- monoclinic HfO2 (P21/c), Zr on Hf's site next to interstitial Cu, charge -1, atom: Cu with 4 O at 1.95 to 2.38 Å, 4 Hf at 2.54 to 2.81 Å and 1 Zr at 2.58 Å, part of the defect: r²SCAN ΔSCF (remark: such values missed their lab check, which had only other elements) Cu 2p core-level shift with respect to Cu_Hf in the -3 charge state 2.42 eV, initial-state contribution to the Cu 2p core-level shift relative to substitutional Cu on the Hf site in charge state -3 3.13 eV, final-state contribution to the Cu 2p core-level shift relative to Cu on the Hf site in charge state -3 -0.71 eV
- α-quartz SiO2 (P3221), B on Si's site next to interstitial Cu, charge 0, atom: Cu with 4 O at 2.00 to 2.41 Å and 1 B at 2.59 Å, part of the defect: HSE06 ΔSCF on r²SCAN geometries (remark: such values missed their lab check, which had only other elements) Cu 2p XPS chemical shift vs. interstitial Cu (q = +1) -1.62 eV
- sapphire (aluminum(III) oxide), Cu_i-Mg_Al associate, charge 0, atom: Cu with 6 O at 2.08 Å, 1 Mg at 2.15 Å and 1 Al at 2.19 Å, part of the defect: r²SCAN ΔSCF (remark: such values missed their lab check, which had only other elements) Cu 2p core-level shift with respect to Cu_Al in the -2 charge state 2.24 eV, initial-state contribution to the Cu 2p core-level shift relative to substitutional Cu on the Al site in charge state -2 1.98 eV, final-state contribution to the Cu 2p core-level shift relative to Cu on the Al site in charge state -2 0.26 eV